First-principles data

Calculations on Mg5La (Cmmm) with r2SCAN meta-GGA yield a nearest neighbours (Mg–Mg) of 3.05 Å and a nearest neighbours (La–Mg) of 3.31 Å.

Calculations on Zn9MgCa2 (R-3m) with r2SCAN meta-GGA yield a nearest neighbours (Zn–Zn) of 2.59 Å, a nearest neighbours (Ca–Zn) of 3.09 Å and a nearest neighbours (Mg–Zn) of 3.09 Å.